* AgSnSb [F4̄3m], +2.25% [001] uniaxial strain: vdW-DF2 mean atomic volume 30.7 A^3/atom
* MgCd₂ZnO₄ [Amm2]: r²SCAN mean atomic volume 13.9 A^3/atom
* monoclinic Ba₂BiTaO₆, +3% isotropic strain within the (100) plane: r²SCAN mean atomic volume 16.4 A^3/atom
* KSrMg4 [F-43m]: r²SCAN mean atomic volume 32.4 A^3/atom